Computed values

* (11$\bar{2}$0) rhombohedral CdGaSbTe surface (No. 160), t$_{film}$ = 6.6 Å: PBEsol surface energy 0.40 J/m²